* monoclinic Sb₄SSe₃Te₂ (space group Cm), 2D sheet, 1 ML: r2SCAN+rVV10 mh* (harmonic average over directions) 0.509 mₑ
* monoclinic In₂GaAsP₂ (010) surface (space group Cc), 18.5 Å thick film: LDA (remark: doubtful: it includes the strain energy of another functional's geometry) surface energy per unit area 0.78 J/m²
* tetragonal CoNiCu (110) surface (space group I4mm), 5.3 Å thick film: EAM (force field) surface energy per unit area 1.81 J/m²
* HgCd2SeTe2 (space group I-4m2): HSEsol theoretical Eg^dir 0.534 eV
* Ag4TiS4 (space group I-42m), (100) surface, 11.8 Å film: PBEsol electron affinity 4.80 eV
* rhombohedral Sc₃InGa₂N₆ (space group R3): r2SCAN+D3(BJ) formation energy from the elements -1.19 eV per atom
* monoclinic FeRu (space group C2/m): PBE near-Fermi-level density of states (DOS, window half-width ≈ 0.4 eV) 1.129 states/eV per atom
* triclinic VCrP₂Se₈ (space group P1), neutral selenium vacancy (Vac_Se) (site 2 of 4), 36-atom supercell: rVV10 (remark: doubtful: it relaxed to a cell whose proportions differ from the given one's by over 8%) near-Fermi-level density of states (DOS, window half-width ≈ 0.4 eV) 0.366 states/eV per atom, spin polarization ratio near the Fermi energy 60.87 %, total magnetization of the cell 14.5 μB, maximum local spin moment 2.806 μB